First-principles data

compound & space group & case & method & average coefficient of linear thermal expansion between 300 K and 1600 K from MD simulations using a universal machine-learning potential [10⁻⁶/K] \\
\hline
Y4GeTe3 & Cmmm & temperature: 1600 & PET-MAD, by classical dynamics & 14.1 \\
Mg3Pt3Zn2 & Immm, #71 & temperature: 1600 & PET-MAD, by classical dynamics & 23.7 \\
HfNb6Mo2 & C2/m, #12 & temperature: 1600 & PET-MAD, by classical dynamics & 6.3 \\
Pt2Ga2Al & P-3m1, #164 & temperature: 1600 & PET-MAD, by classical dynamics & 15.2 \\
InRuO4 & P2/c, #13 & temperature: 1600 & PET-OMat, by classical dynamics & 11.6 \\
TiGeSb & P4/nmm, #129 & temperature: 1600 & PET-MAD, by classical dynamics & 16.5 \\
HfTi2N4 & Cmcm & temperature: 1600 & PET-MAD, by classical dynamics & 10.6 \\
Hf5CN4 & R-3m, #166 & temperature: 1600 & PET-MAD, by classical dynamics & 8.4 \\